First-principles data

With PBEsol+DMFT, we obtain for antiperovskite Cr3PtN (remark: not the ground state) a highest long-lived on-site d-electron moment in the paramagnetic (PM) phase of 0.804 μ_B and a max. instantaneous d moment of 2.199 μ_B.
With PBEsol+DMFT, we obtain for Mo2VSe6 in Cm, #8 a highest long-lived on-site d-electron moment in the paramagnetic (PM) phase of 0.431 μ_B, a max. instantaneous d moment of 1.867 μ_B and a QP mass enhancement of 1.335.
With PBEsol+DMFT, we obtain for the (010) surface plane of Cr2Ag2SbS6 in C2/m, #12 (10.7 Å thin film) a highest long-lived on-site d-electron moment in the paramagnetic (PM) phase of 3.011 μ_B and a max. instantaneous d moment of 3.287 μ_B.
With PBEsol+DMFT, we obtain for RuCo2Cu in I-4m2, #119 a highest long-lived on-site d-electron moment in the paramagnetic (PM) phase of 0.880 μ_B, a max. instantaneous d moment of 1.675 μ_B and a QP mass enhancement of 2.051.
Calculations on the point defect v(Fe)^{0} (12-fold site) in A15 iron (32-atom host supercell) with PBEsol+DMFT yield a highest long-lived on-site d-electron moment in the paramagnetic (PM) phase of 1.992 μ_B and a max. instantaneous d moment of 2.488 μ_B.
Calculations on Mg substituting for Mn (next to 4 Ge and 4 Mn) in inverse Heusler Mn2CoGe in F-43m (25% Mg) with PBEsol+DMFT yield a highest long-lived on-site d-electron moment in the paramagnetic (PM) phase of 3.184 μ_B and a max. instantaneous d moment of 3.393 μ_B.
Calculations on Fe substituting for Ir in TiIrCoAl in F-43m (1 in 8) with PBEsol+DMFT yield a highest long-lived on-site d-electron moment in the paramagnetic (PM) phase of 0.640 μ_B and a max. instantaneous d moment of 1.705 μ_B.
Calculations on VTe4 in P4/nbm, #125 with PBEsol+DMFT yield a highest long-lived on-site d-electron moment in the paramagnetic (PM) phase of 1.570 μ_B and a max. instantaneous d moment of 2.266 μ_B.